Compound & Symmetry & Method & Remark & Magnetic moment [μB/atom] \\
\hline
zirconium nitride (Zr32N43) & C2/m, no. 12 & r²SCAN & the magnetic order is undecided & 0.0 \\
Lu2SeS2 & R-3m, no. 166 & rev-vdW-DF2 & - & 0.0 \\
Nb2TaGe2C2 & P63/mmc, no. 194 & r²SCAN & - & 0.0 \\
Ge6Ir4Te3Se3 & R-3, no. 148 & r2SCAN+rVV10 & - & 0.0 \\
Mn-Ga compound MnGa4 & Im-3m, no. 229 & r²SCAN & - & 0.0 \\
TiNb2Co2NiSi3 & P21/c & r²SCAN & - & 0.0 \\
lithium thallium gallium telluride (Li7TlGa8Te16) & P-4, no. 81 & r²SCAN & - & 0.0 \\
Y3Ca2O2N2H & I4/mmm, no. 139 & r2SCAN+rVV10 & - & 0.0 \\
OsSiS & Pmn21, no. 31 & r2SCAN+rVV10 & - & 0.0 \\
scandium chloride (ScCl3) & P63/mmc, no. 194 & r2SCAN+D4 & - & 0.0 \\
mercury palladium iridium telluride (Hg3Pd2Ir3Te6) & Cmcm, no. 63 & PBEsol & - & 0.0 \\
FeNaAs2O7 & C2, no. 5 & r2SCAN+U & - & 0.0 \\
AlGa2ZnLi3S7 & P1, no. 1 & r2SCAN+rVV10 & - & 0.0 \\
NdB3N4 & P-62c, no. 190 & r²SCAN & 4f moments left out & 0.0 \\
Y-Co-Al compound Y12Co5Al & Immm, no. 71 & r²SCAN & - & 0.0 \\
cobalt osmium phosphide (CoOsP) & Pnma, no. 62 & r²SCAN & the magnetic order is undecided & 0.0 \\